r2SCAN meta-GGA predicts that Al in place of Sc at the Al3Sc(111)/AlN(000-1) (wurtzite, N-terminated) coincidence interface (most stable site, one antisite atom per 1.16 nm², matched at 4:13 surface cells, rotated by 13.9°, AlN strained by 3.2% and 3.2%) (remark: an idealized interface, with no sites tried inside the AlN) has a shortest Al-N bond length at the antisite atom of 1.94 angstrom, a d_min(Al-Al) from the antisite atom of 2.55 angstrom and an atomic volume of the Al antisite from Voronoi tessellation of 18.0 Å3.